DFT-PBEsol gives Al2SeTe2 monolayer, α-In2Se3 structure, selenium-aluminum-tellurium-aluminum-tellurium from the bottom (relaxed from a polar start, fourfold metal below and sixfold above) (remark: not checked against measurements; rough, as the gap is nearly or fully closed; another form is lower than the polar one) a valence band edge referenced to the upper vacuum level of -5.229 eV and a CB edge position vs. top vacuum level of -5.087 eV.
r2SCAN+rVV10 gives a free-standing (111) film of 5 cation layers cut from cubic (Fm-3m) HfO2 (with 2 × (O replaced by 2 F) on each face per 44 Å² cell) (remark: not checked against measurements; the film left that phase as it relaxed, and what it became depends on the search) a mean QTAIM charge of the cations in cation plane 1 from the surface (top and bottom averaged) of 2.68 e, a mean QTAIM charge of the cations in cation plane 2 from the surface (top and bottom averaged) of 2.66 e and a mean QTAIM charge of the cations in cation plane 3 from the surface (top and bottom averaged) of 2.66 e.
HSE06 ΔSCF on r2SCAN+rVV10 geometries predicts that a Ga atom (in CH4GaO; bonded to O and C, and to 2 O of the surface) of the adsorbed product of the step O-GaMe2* + H2O → O-GaMe(OH)* + CH4 (earlier: GaMe3 binds at O-H and loses Me as CH4) on OH-terminated bixbyite In2O3(111) with a bridging OH density of 3.4 nm⁻² (coverage 0.56 per nm²) (remark: its lab check passed, but had no case like this; its calibration, in a metal, may not carry over; the product may have lower forms) has a Ga 2p3/2 binding energy (referenced to the vacuum level of the adsorbate-free surface, calibrated to one measured line) of 1121.64 eV.
r2SCAN+rVV10//rev-vdW-DF2 predicts that HCOO adsorbed on Mo(110) precovered with 1.1 PhMe per nm² (1.75 nm² cell) (remark: the same calculation in rev-vdW-DF2 missed its lab check on clean surfaces; the clean surface's cell may differ in width) has a shift in adsorption energy vs. the clean surface (positive if weaker) of -0.06 eV.
HSE06 ΔSCF on r2SCAN geometries gives an O atom (neighbours Ga at 1.87 Å (which has 4 O), Zn at 1.91 Å (3 O), In at 2.18 Å (5 O), In at 2.48 Å (6 O); 2.47 Å from the defect) at an O vacancy (charge +2; the missing O was bonded to 2 In, 1 Ga and 1 Zn; nearest metals In at 2.3 Å, In at 2.3 Å, Ga at 2.3 Å, Zn at 2.4 Å and Ga at 3.6 Å) in amorphous In-Ga-Zn oxide (In:Ga:Zn = 3:2:1) (remark: not checked against measurements; a learned potential made the glass; includes a lasting rearrangement of the glass; without the cell's charged background, about 0.2 eV higher per unit of positive charge) an O 1s core-level binding energy shift relative to the O average in the defect-free film of 1.50 eV.
DFT-r2SCAN gives C on the Si site neighboring a P atom occupying a Si lattice site in 4H-SiC (4H polytype, charge -1, C1 symmetry, local vibrational mode: the only one found about its light atoms, mainly a stretch of C-P) (remark: further local modes may be missing; may lie within the host's longitudinal optical band) an ω_harm of 1012 cm⁻¹ and an ω_harm (one ¹²C → ¹³C, 1.71 Å from defect P) of 983 cm⁻¹.
DD-r2SCAN gives a Re atom occupying a Si lattice site in zinc-blende Si0.5Ge0.5 (an ordered alloy, in its lowest form at each charge) (remark: not checked against measurements) a trace of the relaxation volume tensor for q = +1, EF at the VBM of 4.9 Å³, a relaxation volume for q = +1, EF at the CBM of 2.3 Å³, a ∂E^f/∂ε_biax, (001) plane, tensile ε > 0, q = +1, EF = VBM of -34 meV/% and a dE^f/dε under [110] uniaxial tension, charge state +1, EF = EV of -17 meV/%.
rev-vdW-DF2 predicts that the decomposition of surface-bound CH3C(O)2CHC(CH3)O to surface-bound CH3C(O)2CHC(CH2)O and hydrogen adatom on Rh(100) (remark: this method missed its lab check) has an Ea from the adsorbed reactant of 0.17 eV.
DFT-PBEsol gives polar orthorhombic (Pca21) Hf0.5Zr0.5O2 with Ti on 12.5% of the cation sites ((111) film at 0% biaxial strain, one quasi-random Hf14Zr14Ti4O64 cell, uniform polarization reversal with oxygen crossing the cation planes, through Pbcm) (remark: the same calculation in r2SCAN+rVV10 missed its lab check; real films switch at far lower fields) an ideal coercive field from the steepest point of the switching energy profile, forward of 13.8 MV/cm and an Ec (intrinsic, max. path slope, backward) of 14.5 MV/cm.
LAK on r2SCAN geometries gives an In atom (neighbours O at 2.05, 2.07, 2.14, 2.16 and 2.20 Å; nearest metal Zn at 3.04 Å; 5.11 Å from the defect) at an O vacancy with one H 2.5 Å away (charge 0; as H on metal; the missing O was bonded to 1 Ga and 2 Zn; the metals nearest to the vacant site are Ga at 1.7 Å, Zn at 1.8 Å, Zn at 2.2 Å, Ga at 3.5 Å and Zn at 3.6 Å) in amorphous InGaZnO4 of low density (5.24 g/cm³) (remark: a learned potential made the glass; this form is never the stable one in HSE06) an integrated s spin density within the atom's PAW sphere of 0.002 electrons, a spin-up minus spin-down p occupancy of the atom's PAW sphere of 0.002 electrons and a d-projected spin population within the atomic PAW sphere of 0.001 electrons.
DD-PBE0 on HSE06 geometries predicts that a Cu atom occupying a Sn lattice site in tetragonal rutile SnO2 (charge 0, spin 3/2, about C2v symmetry, nucleus: Sn with 6 O at 2.02 to 2.22 Å, 3.92 Å from the atom with the most spin, mean of 2 alike) (remark: the ground state is unsure; the isotropic part lacks core polarization) has an isotropic component of the tin-119 hyperfine tensor of 41.4 MHz and a ¹¹⁹Sn dipolar hyperfine coupling T (A∥ = a_iso + 2T) of 1.56 MHz.
HSE06 on r2SCAN geometries gives a Ga atom (neighbours O at 1.87, 1.89 and 1.90 Å; nearest metal Zn at 2.77 Å; 1.71 Å from the defect) with the most spin in its sphere at an O vacancy holding one H (charge 0; as H on metal; the missing O was bonded to 2 Ga and 1 Zn; nearest metals Ga at 1.7 Å, Ga at 2.0 Å, Zn at 2.1 Å, Zn at 2.5 Å and Zn at 3.4 Å) in a-Ga-Zn-O (cation ratio Ga:Zn = 1:2) (remark: a learned potential made the glass; this form is never the stable one in HSE06) an integrated s spin density within the atom's PAW sphere of 0.115 electrons, a spin-up minus spin-down p occupancy of the atom's PAW sphere of 0.103 electrons and a d-projected spin population within the atomic PAW sphere of 0.008 electrons.
transition-state theory with Eckart tunneling on PBE0-D3(BJ)//ωB97X-D3(BJ) predicts that the homogeneous gas-phase protolytic reaction between WO(OH)2Cl2 and H2O producing WO(OH)3Cl and HCl (remark: the same calculation in ωB97M-V missed its lab check on rates) has a log10 of the high-pressure-limit rate constant (cm³ molecule⁻¹ s⁻¹) at 100 °C of -14.4, a log10 of the high-pressure-limit rate constant (cm³ molecule⁻¹ s⁻¹) at 200 °C of -14.3, a log10 of the high-pressure-limit rate constant (cm³ molecule⁻¹ s⁻¹) at 300 °C of -14.2 and a log10 of the high-pressure-limit rate constant (cm³ molecule⁻¹ s⁻¹) at 400 °C of -14.0.
harmonic transition-state theory on r2SCAN+rVV10//rev-vdW-DF2 predicts that the reaction HCHO* → CH2* + O* on Ru(0001) precovered with 5.9 C2H5 per nm² (1.02 nm² cell) (remark: the same calculation in rev-vdW-DF2 missed its lab check on clean surfaces' barriers; any barrier to entering the layer is left out) has a log10 of the reactive sticking coefficient at 300 °C, neglecting site blocking by the layer of -4.5.
G0W0@ωB97X-D3(BJ)//ωB97X-D3(BJ) gives gaseous SnH3Et (name: ethyltrihydridotin) (remark: not checked against measurements) an ionization energy of occupied level 2, counted from the highest, degenerate levels grouped of 11.5 eV, an ionization energy of occupied level 3, counted from the highest, degenerate levels grouped of 12.9 eV, an ionization energy of occupied level 4, counted from the highest, degenerate levels grouped of 13.3 eV, an ionization energy of occupied level 5, counted from the highest, degenerate levels grouped of 14.6 eV, an ionization energy of occupied level 6, counted from the highest, degenerate levels grouped of 15.5 eV and an ionization energy of occupied level 7, counted from the highest, degenerate levels grouped of 16.8 eV.
LAK ΔSCF on r2SCAN geometries predicts that a Ga atom (neighbours O at 1.97, 1.99, 2.00 and 2.00 Å; H at 1.57 Å; nearest metal Ga at 2.99 Å; 1.57 Å from the defect) at interstitial H (charge -1; as H on metal; nearest metals Ga at 1.6 Å, Ga at 2.7 Å, Ga at 2.9 Å, Zn at 3.2 Å and Zn at 3.4 Å) in amorphous In-Ga-Zn oxide (In:Ga:Zn = 1:2:1) (remark: not checked against measurements; a learned potential made the glass; usually not the lowest form at this charge; without the cell's charged background, about 0.2 eV higher per unit of positive charge) has a Ga 2p core-level binding energy shift relative to the Ga average in the defect-free film of -0.06 eV.
DD-PBE0 on HSE06 geometries predicts that an Os atom occupying a Ti lattice site in rutile (TiO2) (charge 0, spin 1, about D2h symmetry, nucleus: O with 1 Os at 1.95 Å and 2 Ti at 2.00 Å, 1.95 Å from the atom with the most spin, mean of 2 alike) has a ¹⁷O isotropic hyperfine coupling constant of 0.42 MHz, a uniaxial hyperfine constant b of the oxygen-17 nucleus (A∥ = a + 2b) of 4.23 MHz, a CQ(¹⁷O) of -3.23 MHz and a ∫(ρ↑ − ρ↓) dV over the atom's Voronoi cell of 0.117 electrons.
RPBE ΔSCF on r2SCAN+rVV10 geometries predicts that a Mo atom (in Cl2MoO; bonded to O and 2 Cl, and to 4 Cu of the surface) of the adsorbed product of the step MoO2Cl2 → MoOCl2* + O* on pristine copper (111) substrate (coverage 1.14 per nm²) (remark: not checked against measurements; not fully relaxed in its magnetic state; the product may have lower forms; less sure for a transition metal in a compound) has a vacuum-referenced Mo 3d5/2 binding-energy shift (work function of the adsorbate-free surface added) vs. gas-phase MoO2Cl2 (Mo bonded to 2 O and 2 Cl) of -5.71 eV.
r2SCAN+rVV10 predicts that the band of the symmetric Ru-C stretch of CH bonded to two C and Ru (mixed with the skeletal bend at Ru bonded to five C and N; one mode per cell) at the reacting site after the step N-H* + Ru(EtCp)(dmpd) → N-Ru(EtCp)* + Hdmpd (dmpd = 2,4-dimethylpentadienyl) on β-Si3N4(0001) with 6.0 NH2 and 6.0 NH per nm² (1.5 nm² cell) (remark: not checked against measurements; the product may have lower forms; less sure, as it couples to atoms that were held) has an out-of-plane IR intensity per cell of 0.8 km/mol.
HSE06 ΔSCF gives an O atom (bonded to 1 Si at 1.62 Å and 1 Hf at 2.06 Å with an angle of 137°; 2.1 Å from the defect's centre; 0.3 Å into the amorphous HfO2 from the SiO2/HfO2 interface nearest the channel's upper face) at an O vacancy (charge +2; 0.9 Å into the amorphous HfO2 from the SiO2/HfO2 interface nearest the channel's upper face) in a stack of HfO2/SiO2 on Si(110) (remark: atoms' shifts narrowly missed their lab check; one small model of the interface; includes a wider rearrangement of the stack; includes this model's interface dipole) a shift in the oxygen 1s binding energy from its average in the interior of the amorphous SiO2 on the channel's upper face in the structure without the defect of -0.74 eV.
r2SCAN+rVV10 gives the etch step PF3(g) → F (on 1 Al) + PF2 (on 1 O) (PF3 breaking its P-F bond) on adsorbate-free amorphous Al2O3 (1.11 nm² cell) (remark: not checked against measurements; one patch of a glass that a learned potential made) an energy change on adsorption of the intact reactant (negative if bound) of -0.79 eV and a ΔE (separated reactants → product) of -2.26 eV.
r2SCAN molecular dynamics predicts that one impact of a neutral 50 eV Ar atom on pristine tungsten (110) surface (incident at 55° from the normal, on a line that passes 1.28 Å from W at the top and 1.59 Å from W at the top, slab at 0 K) (remark: not checked against measurements; one trajectory, not a mean) has a final count N_broken of broken slab bonds of 0.00.
binary-encounter-Bethe (BEB) theory on G0W0 levels//ωB97X-D3(BJ) predicts that gaseous TaF2(NH2) (name: amidodifluorotantalum) (remark: not checked against measurements) has an electron-impact TICS at 50 eV of 9.66 Å², an electron-impact TICS at 70 eV of 10.3 Å², an electron-impact TICS at 100 eV of 10.3 Å², an electron-impact TICS at 200 eV of 8.57 Å², an electron-impact TICS at 500 eV of 5.28 Å² and an electron-impact TICS at 1000 eV of 3.27 Å².
RPBE//rev-vdW-DF2 predicts that the splitting of surface-bound SiH3Cl into surface-bound SiH2Cl and one hydrogen adatom on the Si termination of C54-TiSi2(111) precovered with CH3CH(CH3)O at an areal density of 4.4 nm⁻² (1.36 nm² cell) (remark: not checked against measurements; the surface itself rearranges; the layer rearranges into a lower form than its reference; an adsorbed state may be short-lived; the layer rearranges into a higher form than its reference, and a lower one may exist; the layer has a lower arrangement that the search missed; the search may have missed a lower arrangement of the layer) has an energy of reaction with all species adsorbed separately of 1.46 eV.
DFT-PBEsol predicts that a single Au adatom on Ta(110) under 3% of biaxial compression (remark: not checked against measurements) has a minimum activation energy for surface diffusion by hopping of 0.407 eV.
r2SCAN+rVV10 predicts that a neutral S atom on Ge's site in clean (111) surface of germanium in its 2×2 adatom reconstruction (1.66 nm² cell) (remark: this method missed its lab check; includes a rearrangement of the surface) has a ΔE_seg from atomic layer 6 to an adatom-capped site of atomic layer 1 (top layer = 1), negative if favourable of -1.75 eV and a segregation energy from the 6th to the 2nd atomic layer, negative if favorable of -1.69 eV.
HISS + one-dimensional multiphonon theory with HSE06 coupling predicts that Ca on Ga's site next to a vacancy of Ga in β-Ga2O3 (C2/m) (on the Ga site with 4 O neighbours at a mean 1.84 Å and the Ga site with 6 O neighbours at a mean 2.00 Å, net spin 2 μB at charge +2 and 1 μB at charge +1, in a metastable form at charge +2 and +1) (remark: one charge is never the lowest (negative U); the same atoms are lower as another defect; may be a broken-symmetry spin state; the carrier changes its orbital on the way; the host also self-traps holes; the repulsion is overstated; such values missed their lab check badly, and real capture can be far faster) has a hole capture cross section by direct multiphonon emission at 300 K for the defect in charge state +1 of 4.6e-21 cm².
ωB97X-D3(BJ) gives an intermediate species in the vapor-phase ligand exchange of NiCl2 with Al(C2H5)3 producing Ni(C2H5)Cl and Al(C2H5)2Cl (triplet, with both the old and the new bonds) a Ni-Cl bond length (bond that breaks during the reaction) of 2.42 Å, a Mayer bond order for the nickel–chlorine bond that undergoes cleavage in the reaction of 0.43, an Al-C bond length (bond that breaks during the reaction) of 2.07 Å, a Mayer bond order for the aluminum–carbon bond that undergoes cleavage in the reaction of 0.65, a Ni–C separation for the bond created by the reaction of 2.19 Å and a Mayer bond order of the new Ni–C bond made by the reaction of 0.47.
DFT-r2SCAN predicts that a Zn atom (bonded to 4 O; 3.51 Å from the defect) at interstitial H (charge -1; as H on metal; nearest metals Ga at 1.5 Å, Ga at 3.3 Å, Zn at 3.3 Å, Ga at 3.3 Å and Ga at 3.4 Å) in a-Ga-Zn-O (cation ratio Ga:Zn = 2:1) (remark: not checked against measurements; a learned potential made the glass; usually not the lowest form at this charge; includes a lasting rearrangement of the glass; without the cell's charged background, about 0.2 eV higher per unit of positive charge; with the core hole its sign may differ) has an initial-state chemical shift of the Zn 1s binding energy from its mean in the defect-free film of -0.07 eV and a Zn 1s binding energy shift in the initial-state approximation, relative to the same atom without the defect of -0.07 eV.
DFT-HSE06 predicts that ferroelectric orthorhombic Hf0.5Zr0.5O2 (space group Pca21) with 6.25% of the anion sites occupied by Se (stress-free, one quasi-random Hf16Zr16O60Se4 cell) (remark: not checked against measurements) has a Hill-averaged bulk modulus of 183 GPa and a shear modulus (Voigt–Reuss–Hill average) of 79 GPa.
LAK on r2SCAN geometries predicts that a Zn atom (bonded to 4 O; 2.32 Å from the defect) at an O vacancy (charge +2; the missing O was bonded to 1 In and 2 Zn; nearest metals In at 2.1 Å, Zn at 2.3 Å, Zn at 2.4 Å, Zn at 3.1 Å and Zn at 3.1 Å) in amorphous In-Zn oxide (In:Zn = 1:5) (remark: such values missed their lab check; a learned potential made the glass; the sign means little, as η is near 1) has a C_Q (e²qQ/h) of ⁶⁷Zn of 31.8 MHz.
RPBE at r2SCAN's lattice gives a Sn atom occupying an In lattice site neighboring H in an interstitial position in InP (charge 0, C3v symmetry) a H–P bond length at the defect (64-site supercell, single k-point) of 1.455 Å.